{"formula": "fluorite-type PtAl2", "sg": "Fm-3m", "case": "-2.4% uniaxial strain along [001]", "xc": "r²SCAN", "density of states within about 0.2 eV of the Fermi level [states/eV per atom]": 0.376, "mean Fermi velocity [10⁵ m/s]": 10.31, "energy relative to the unstrained cell [meV/atom]": 3.193, "uniaxial stress, positive in tension [GPa]": -2.528}